First-principles data

Crystal	System	Method	Remark	Log10 of the net rate per site in s⁻¹, ignoring competing reactions (250 °C)	Log10 of the net rate per site in s⁻¹, ignoring competing reactions (400 °C)	Log10 of the net rate per site in s⁻¹, ignoring competing reactions (550 °C)
a-HfO₂ with 6.7 F/nm²	reaction [C2H6N]* + MoO2Cl2 → Cl* + [C2H6N]MoO2Cl at a full inhibitor layer of (dimethylamino)trimethylsilane (bound by SiMe3(NMe2) + F* → C2H6N* + SiC3H9F; 2.5 per nm²), cell footprint 1.19 nm², gas pressure set to 10 Pa	transition-state theory on ωB97M-V//r2SCAN+rVV10	not checked against measurements; from a constrained structure, not a true saddle; one patch of a glass that a learned potential made; the slab has a lower form; with estimated vibrations	-0.5	-0.6	-0.6